{"compound": "intermetallic Cu5Co3", "space_group": "P-6m2, hexagonal", "method": "DFT (PBE)", "mean atomic volume [Å³ per atom]": 12.6}